Calculated properties

DFT-r2SCAN run on Ta2Nb5 (space group I4/mmm) finished: computed E_gap = 0.00 eV
r2SCAN+SOC run on orthorhombic LaTiO₃ finished: D(E) averaged from about 0.4 eV below to about 0.4 eV above E_F = 0.491 states/eV per atom
DFT-PBEsol run on Ta₇Mo (space group R3̄m), (112̄0) slab, thickness t = 11.5 Å finished: specific surface energy = 2.68 J m-2
vdW-DF2 run on Y₂RuF₂ (space group I4/mmm), (1 0 0) slab, thickness t = 12.2 Å finished: workfunction = 3.60 eV
PET-MAD-S 1.6 (machine-learned potential) run on MgSiPAs (space group I2₁2₁2₁) finished: isotropic shear modulus μ (Hill approximation) = 33.97 GPa, aggregate Young's modulus Y (VRH) = 87.03 GPa, ν (Hill average) = 0.281, longitudinal sound velocity v_l (polycrystalline) = 6.131 km/s, shear sound speed (polycrystalline) = 3.385 km/s, Debye temperature Θ_D from the average sound velocity = 399.8 K
DFT-r2SCAN run on YCuAs2 (space group C2/m), Si substituting for As (4-fold site), 1 in 16 finished: lattice constant c = 10.34 angstrom, average distance from the impurity site to the 4 nearest atoms = 2.383 angstrom, ΔV/V (per-atom volumes) = 0.166 %
PET-OMat-S (machine-learned potential) run on Ca5InGa2 (space group Fmmm), neutral Ca-on-In antisite, 32-atom cell, from the pure elements finished: E_form = 1.92 eV
DFT (LDA) run on GaAlNAs (space group P2221), Se substituting for As, 1 in 8 finished: D(E) averaged from about 0.4 eV below to about 0.4 eV above E_F = 0.084 states/eV per atom
DFT-HSE06 run on NbRu₃Ge₂ (space group P4/mmm), (1 1 0) slab, thickness t = 8.5 Å finished: workfunction = 4.48 eV
N12 run on RuFeP₄ (space group P2/m) (remark: doubtful: the gap is so narrow that the bands may be inverted) finished: orientationally averaged effective hole mass (harmonic average) = 0.373 mₑ
MS1 run on Ni₂B (space group Pnma), (0 0 1) slab, thickness t = 9.3 Å (remark: doubtful: it includes the strain energy of another functional's geometry) finished: specific surface energy = 2.44 J m-2
DFT (LDA) run on Ni2AgAl3 (space group P4/mmm), (110) surface, 6.1 Å film finished: workfunction = 4.67 eV
DFT-r2SCAN run on Sc₅Ni₂Sn (space group Fmmm), Co-on-Ni substitution, 1/8 substitution finished: substitution energy = 0.56 eV
DFT-r2SCAN run on Sc₅CO₅ (space group C2/m), (1 0 0) slab, thickness t = 9.4 Å finished: workfunction = 2.04 eV
DFT (LDA) run on Zr₂CuAl₅ (space group Pbam) finished: D(E) averaged from about 0.4 eV below to about 0.4 eV above E_F = 0.273 states/eV per atom
DFT-PBEsol run on Al₃In₂P₃Sb₂ (space group Imm2) finished: orientationally averaged effective hole mass (harmonic average) = 0.289 mₑ, alloy formation enthalpy from the Imm2 parent compounds In₅P₃Sb₂ and Al₅P₃Sb₂ = 6.665 meV/atom